{"formula": "baddeleyite-type HfO2", "case": "Mo atom occupying a Hf lattice site, charge -3, spin 1/2, about C1 symmetry, nucleus: O with 2 Hf at 1.95 to 1.99 Å and 1 Mo at 2.04 Å, 2.04 Å from the atom with the most spin", "xc": "PBEsol on HSE06 geometries", "remark": "this charge is never the stable one", "isotropic ¹⁷O hyperfine coupling a [MHz]": -0.95, "axial ¹⁷O hyperfine coupling b (A∥ = a + 2b) [MHz]": -9.42, "quadrupole coupling eQVzz/h of ¹⁷O [MHz]": -2.57, "net spin on the atom (in its Voronoi cell) [electrons]": 0.065}
{"formula": "a-In–Ga–Zn–O with cation ratio In:Ga:Zn = 3:1:2", "case": "Ga atom (bonded to 4 O; 3.19 Å from the defect) at an O vacancy (charge +2; the missing O was bonded to 2 In and 1 Zn; nearest metals Zn at 2.0 Å, In at 2.3 Å, In at 2.6 Å, Ga at 3.2 Å and Zn at 3.3 Å)", "xc": "DFT (r2SCAN)", "remark": "not checked against measurements; a learned potential made the glass; without the cell's charged background, about 0.2 eV higher per unit of positive charge; with the core hole its sign may differ", "initial-state Ga 1s binding-energy shift (relative to its element's mean in the defect-free film) [eV]": 0.28, "initial-state Ga 1s binding-energy shift (relative to the same atom without the defect) [eV]": -0.03}
{"formula": "amorphous InGaZnO4 with a low mass density of 5.24 g cm⁻³", "case": "O atom (neighbours Ga at 1.87 Å (which has 4 O), Ga at 1.91 Å (5 O), In at 2.14 Å (4 O); 3.65 Å from the defect) at an O vacancy (charge 0; the missing O was bonded to 2 In and 2 Zn; nearest metals In at 2.1 Å, In at 2.1 Å, Zn at 2.5 Å, Zn at 2.6 Å and Ga at 3.7 Å), spectrum broadened by 1 eV, photon energies calibrated using the experimental ZnO peak", "xc": "r2SCAN with half a core hole", "remark": "not checked against measurements; a learned potential made the glass; includes a lasting rearrangement of the glass", "peak cross-section of the O K-edge absorption (1st of 2 peaks) [Mb]": 1.45, "peak cross-section of the O K-edge absorption (2nd of 2 peaks) [Mb]": 1.00}
{"formula": "antiparallel bilayer SnS2 sliding from AbC AcB to AbC BaC stacking", "case": "anion sites in capitals, lowest plane first, at a biaxial strain of +4%", "xc": "r2SCAN+rVV10", "remark": "not checked against measurements", "energy of a shear domain wall (Frenkel-Kontorova model) [eV/nm]": 0.724, "energy of a tensile domain wall (Frenkel-Kontorova model) [eV/nm]": 1.158, "width of a tensile domain wall (Frenkel-Kontorova model) [nm]": 4.99}
{"formula": "interstitial hydrogen impurity just beneath the (111) face of platinum", "case": "2.1 H atoms/nm², lowest-energy site within 2.15 Å below the surface", "xc": "rev-vdW-DF2", "remark": "this method missed its lab check on pure metals", "absorption energy (H taken from gaseous ½ H2, negative if exothermic) [eV]": 0.35, "energy relative to H on the surface [eV]": 0.85}
{"formula": "Cu2O(100) slab with 5.6 bridge-bonded OH per nm² (native Cu oxide model)", "case": "reaction O-H* + butanal → O-(butanal·H)*, supercell area of 1.43 nm²", "xc": "HSE06-D3(BJ)//r2SCAN+rVV10", "remark": "r2SCAN+rVV10 missed its lab check on barriers", "activation barrier (from the adsorbed state) [eV]": 1.52, "transition-state energy (relative to the separated reactants) [eV]": 0.76}
{"formula": "gas-phase dissociation ZnH(SiMe3)⁻ → ZnH + SiMe3⁻", "xc": "ωB97M-V//ωB97X-D3(BJ)", "remark": "not checked against measurements; the ion is at best metastable", "dissociation energy at 0 K [eV]": 1.84}
{"formula": "gas-phase dissociation MoO2Cl(OtBu)⁻ → MoO2Cl + OtBu⁻", "xc": "ωB97M-V//ωB97X-D3(BJ)", "remark": "not checked against measurements", "dissociation energy at 0 K [eV]": 4.51}
{"formula": "reaction Ta((CH3)3CN)(N(CH3)2)3(NH)* → Ta((CH3)3CN)(N(CH3)2)3* + NH* on N-terminated ε-TaN(10-11)", "xc": "harmonic transition-state theory on r2SCAN+rVV10//rev-vdW-DF2", "remark": "the same calculation in rev-vdW-DF2 missed its lab check on barriers; the saddle has no imaginary mode on a rigid slab; the barrier may be too low, as DFT didn't follow the whole path", "log10 of the forward rate constant in s⁻¹ (200 °C)": 9.5, "log10 of the forward rate constant in s⁻¹ (300 °C)": 9.9, "log10 of the forward rate constant in s⁻¹ (400 °C)": 10.2, "log10 of the backward rate constant in s⁻¹ (300 °C, per site at unit coverages)": 5.5}
{"formula": "amorphous Ta2O5 surface with an OH density of 4.7 nm⁻²", "case": "reaction [C2H5O]* + HfCl4 → Cl* + [C2H5O]HfCl3 at a full inhibitor layer of ethanol (bound by EtOH + OH* → C2H5O* + H2O; 4.7 per nm²), surface cell area 1.27 nm², p = 10 Pa", "xc": "transition-state theory on HSE06-D3(BJ)//r2SCAN+rVV10", "remark": "not checked against measurements; in the adsorbed product the ligand only bridges to the surface; one patch of a glass that a learned potential made; the slab has a lower form; with estimated vibrations", "Arrhenius activation energy of desorption of the gaseous product (250 °C) [eV]": 1.29, "log10 of the rate constant of desorption of the gaseous product in s⁻¹ (250 °C)": 6.9}
{"formula": "Σ29 (730)[001] symmetric tilt grain boundary in fcc Ir", "xc": "r2SCAN + Landauer transport", "remark": "this method missed its lab check; may not be converged", "specific resistance [fΩ m²]": 0.681, "mean electron reflection probability [%]": 58.3, "Landauer conductance per area [×10¹⁵ S/m²]": 0.8558}
{"formula": "MgO", "sg": "Fm-3m", "case": "Re atom occupying a Mg lattice site", "xc": "DFT (r2SCAN)", "Bader charge of the Re atom (defect charge +4) [e]": 2.80, "Bader charge of the Re atom (defect charge +3) [e]": 2.50, "Bader charge of the Re atom (defect charge +2) [e]": 2.12, "Bader charge of the Re atom (defect charge +1) [e]": 1.60, "Bader charge of the Re atom (defect charge 0) [e]": 1.02, "Bader charge of the Re atom (defect charge -1) [e]": 0.42}
{"formula": "gas-phase ion-pair formation e⁻ + SiH2(PMe3) → SiH2⁻ + PMe3⁺ + e⁻", "xc": "ωB97M-V//ωB97X-D3(BJ)", "remark": "not checked against measurements", "thermochemical threshold energy at 0 K [eV]": 8.40}
{"formula": "SiCl on Rh(211)", "case": "A = 1.07 nm²", "xc": "rev-vdW-DF2", "remark": "the surface itself rearranges; a forced packing, past saturation", "work function (12.2 per nm²) [eV]": 5.14, "mean Bader charge per adsorbate (12.2 per nm²) [e]": 0.70}
{"formula": "pseudomorphic Ir on W(110)", "case": "1 monolayer", "xc": "r2SCAN+rVV10", "work function [eV]": 4.64, "shortest distance from the first layer to substrate W [Å]": 2.62, "Bader charge per atom of the first layer [e]": -0.50, "magnitude of the top layer's Hirshfeld spin moment per atom [μB]": 0.00, "top layer's d-band centre relative to the Fermi level [eV]": -2.15}
{"formula": "Hf2Si", "sg": "I4/mcm", "case": "migration of a lattice Hf atom into a neighboring V_Hf site, jump vector (-0.31, 0.31, 0) in fractional coordinates, jump length 2.91 Å", "xc": "PBEsol + a wind-force scattering model", "remark": "the same calculation in r2SCAN missed its lab check; its sign is often wrong in transition metals", "electron-wind coefficient K, the wind's effective charge times the resistivity (negative if pushed along the electron flow) (current along the jump) [μΩ cm]": 301}